Simulation summary

Task: estimate the DFT (r2SCAN) result for CoCuAl₄ in R-3m.
Answer: formation enthalpy -0.22 eV per atom